Formula  Space group  Functional  Calculated least direct gap [eV]  lab value
lead platinum oxide (Pb2PtO4)  Pbam, #55  r2SCAN  0.88  -
MgCrV2O6  R3  r2SCAN  0.20  -
aluminium orthovanadate  F-43m, #216  HSE06  5.17  -
RbSb  P21/c  HSE06  1.23  RbSb (P212121): band gap = 0.88 eV
CaS2O6  P2_1/c, #14  HSE06  7.50  -
CsHSO4·H2O  P2_1, #4  HSE06  7.34  -
rubidium barium osmium oxide (Rb2BaOsO6)  Fm-3m, #225  r2SCAN  1.35  -
CsAuS3  P21/c  HSE06  2.61  -